GaB2NAs2 (P3m1); PET-MAD-S 1.6 (machine-learned potential); volume 13.0 Å³ per atom